Simulation summary

OH-terminated α-cristobalite SiO2(101) (4.9 single silanols/nm²), etch step (*NH)(*O)2SiF + H2O(g) → (*O)2SiF(OH)···*NH2 (H2O adding across the Si-N back bond; NH in place of one of the site's O neighbours), 1.63 nm² surface cell by ωB97M-V//r2SCAN+rVV10 (remark: r2SCAN+rVV10 missed its lab check on barriers) -> Ea from the adsorbed state 1.63 eV, energy of the transition state relative to the isolated reactants 1.00 eV, reverse activation energy 1.16 eV